{"compound": "NaBe4Sb3", "space_group": "R-3m", "method": "SCAN", "N(E) within ~0.2 eV of EF [states/eV per atom]": 0.099}